Simulation summary

* D03 LaMg3: r²SCAN phonon energy below which half of the resistivity at 77 K lies 9.1 meV
* Au2 Ba1 Ge1 S2 Se2 [C2]: r2SCAN and r2SCAN+rVV10 electronic permittivity 6.79, ionic permittivity 5.82, refractive index 2.61, birefringence 0.299, reflectance below the gap 0.198, electronic polarisability 32.9 Å³ per formula unit
* O2 W1 [P42/mnm]: r2SCAN+U (remark: without LO-TO splitting) top optical phonon 658 cm⁻¹
* La4 O4 S3 [Amm2]: r²SCAN elastic constant (C11) 142 GPa, elastic constant (C12) 51.4 GPa, elastic constant (C13) 53.0 GPa, elastic constant (C22) 180 GPa, elastic constant (C23) 61.4 GPa, elastic constant (C33) 125 GPa
* Cu1 In1 Pt2 [P4/mmm]: r²SCAN highest phonon energy 27 meV
* D019 WIr3: r²SCAN rms displacement at 298 K (W, c) 0.046 Å, rms displacement at 298 K (W, perpendicular to c) 0.045 Å, rms displacement at 298 K (Ir, c) 0.047 Å, rms displacement at 298 K (Ir, perpendicular to c) 0.046 Å
* laitakarite (Bi4Se3): r2SCAN+rVV10 percent change of axes for 1 percent of volume (a) 0.14, percent change of axes for 1 percent of volume (c) 0.72
* Cs2 Li14 O14 Pb3 [Immm], electron carriers: r2SCAN + spin-orbit coupling Seebeck coefficient at 300 K (doping 1e+18 per cm³) -429 μV/K, Seebeck coefficient at 300 K (doping 1e+19 per cm³) -237 μV/K, Seebeck coefficient at 300 K (doping 1e+20 per cm³) -84 μV/K, Seebeck coefficient at 300 K (doping 1e+21 per cm³) -22 μV/K